At the transition-state theory on HSE06-D3(BJ)//r2SCAN+rVV10 with a ωB97M-V cluster correction level, the etch step (*Ge)SiH2(OH) + HF(g) → *GeH + SiH2F(OH)(g) (HF breaking the last Si-Ge back bond) on Ge(111), with one H on each top Ge atom (1.25 nm² cell) (remark: r2SCAN+rVV10 missed its lab check on barriers) shows a log10 of the rate of crossing the barrier in s⁻¹ (from the gas at 1 Torr, per free site, 25 °C) of -18.5, a log10 of the rate of crossing the barrier in s⁻¹ (from the gas at 1 Torr, per free site, 250 °C) of -9.5, a log10 of the rate of crossing the barrier in s⁻¹ (from the gas at 1 Torr, per free site, 600 °C) of -4.6, a log10 of the rate constant of crossing the barrier in s⁻¹ (from the adsorbed state, 25 °C) of -14.5, a log10 of the rate constant of crossing the barrier in s⁻¹ (from the adsorbed state, 250 °C) of -3.2 and a log10 of the rate constant of crossing the barrier in s⁻¹ (from the adsorbed state, 600 °C) of 2.9.

According to harmonic transition-state theory on rev-vdW-DF2, CoCl2* → CoCl* + Cl* on Co-precovered Al/Co-terminated CoAl(110) (17.6 Co/nm²) (simulation cell of 0.91 nm² in the surface plane) (remark: this method missed its lab check on clean surfaces' barriers; the barrier may be too high, as the path starts above the reactants' lowest state) has a log10 of the reaction probability per collision from the gas (300 °C) of 0.0.

At the HSE06 on r2SCAN geometries level, an O atom (bonded to 3 In; 3.91 Å from the defect) at an O vacancy holding one H (charge +1; as H on metal; the missing O was bonded to 3 In; nearest metals In at 2.1 Å, In at 2.3 Å, In at 2.4 Å, Zn at 3.1 Å and In at 3.8 Å) in a-InZnO (In:Zn = 5:1) (remark: such values missed their lab check; a learned potential made the glass) shows a quadrupole coupling C_Q of ¹⁷O of 3.64 MHz.

At the B3LYP-D4/C-PCM level, the H3PO4-assisted hydrolysis of the Si–H bond in SiF3-H in aqueous solution (microsolvated by 3 extra waters, 1 mol/L etchant, associative route) (remark: this method missed its lab check) shows a Gibbs energy rise at 25 °C (between the two points that set ωB97M-V's barrier) of 71.2 kJ/mol.

According to DFT-r2SCAN, H in an interstitial position adjacent to H in an interstitial position in gallium antimonide-I (charge state 0, C1 symmetry, close to Cs) has a bond length H-H (at the defect, 64-site cell, one k-point) of 0.753 Å and a net spin moment of 0 μB.

According to RPBE on r2SCAN+rVV10 geometries, a single Al atom on unsupported pristine trigonal-prismatic (1H) monolayer WSe2 at 4% equibiaxial tensile strain (remark: the same calculation in r2SCAN+rVV10 missed its lab check; at its deepest site the atom has taken the place of one W, which it pushed off) has a binding energy (at its deepest site, against the free atom, positive if bound) of 0.61 eV.

At the r2SCAN on r2SCAN+rVV10 geometries level, the reaction B-N + H2S → B-SH + H-N of one molecule with one B-N bond in trigonally bonded (sp²) a-BN (one typical bond, r = 1.51 Å, θ(B–N–B) = 102°/125° to it, nearest neighbors of attacked B: 3 N, of leaving N: 3 B) (remark: barely checked against measurements; the glass is a bond-switching model; probably about 0.2 eV too low, to judge by coupled cluster on molecules; the highest of 3 saddles; a higher saddle may lie on the way) shows a transition-state energy (relative to the free gas and the empty glass) of 3.31 eV and an activation barrier (from the molecule's lowest state beside the bond) of 3.03 eV.

According to DFT-r2SCAN, α-Ga2O3 (R-3c) with Si on 6.25% of the Ga sites (2.6×10²¹ cm⁻³) (periodic array of neutral dopants, at the undoped r2SCAN lattice, no spin-orbit coupling) (remark: not checked against measurements) has a Fermi level above the conduction band edge (undoped host with as many electrons in rigid bands) of 1.804 eV and a density of states at the Fermi level (undoped host with as many electrons in rigid bands) of 3e+21 per eV per cm³.

At the DFT-r2SCAN level, Al3Sc (scandium trialuminide) (#221) (L1_2 ordered cubic structure, compression along [111] under uniaxial stress (other components relaxed)) shows a Young's modulus (at small strain) of 200 GPa.

According to DFT-HSE06, Sn incorporated on the Al sublattice in rhombohedral lanthanum aluminate (#167) (most favourable atomic arrangement for each defect charge) (remark: rough, as the host's stress is far from linear; it may have changed its form; a charge isn't stable at this strain; not checked against measurements) has a transition level above the valence band top at +1% strain under uniaxial stress along [100] in the most favourable orientation (+1/-1) of 5.168 eV.

According to DFT-r2SCAN, Be incorporated on the Al sublattice adjacent to O incorporated on the As sublattice in B3 aluminum arsenide (charge 0, C3v symmetry, local vibrational mode: the 7th highest of 7, 2-fold degenerate, in a phonon gap) has a share of the mode's kinetic energy (on an Al 1.93 Å from the defect's O, the highest in share of 3 such) of 0.15, a share of the mode's kinetic energy (on an Al 1.93 Å from the defect's O, the 2nd highest in share of 3 such) of 0.15, a share of the mode's kinetic energy (on an Al 1.93 Å from the defect's O, the 3rd highest in share of 3 such) of 0.15, a share of the mode's kinetic energy (on the defect's O) of 0.13, a share of the mode's kinetic energy (on a nearby As, the highest in share of 3 such) of 0.05 and a share of the mode's kinetic energy (on a nearby As, the 2nd highest in share of 3 such) of 0.05.

At the PBEsol ΔSCF on r2SCAN+rVV10 geometries level, a surface Ta atom (bonded to 5 N, and to As of the adsorbate; 0.6 Å below the adsorbate-free surface's top heavy atom) beside intact adsorbed AsH3 on bare, distorted (100) surface of cubic TaN (0.65 nm⁻² coverage) (remark: its lab check passed, but had no case like this; the thin slab distorts; the surface is metastable, as it has a lower form; the slab is probably too thin, so it may be 0.4 eV off; its calibration, in a metal, may not carry over; at best metastable, as a reacted form is lower) shows a core-level Ta 4f7/2 binding energy (from the Fermi level, calibrated to one measured line) of 23.65 eV.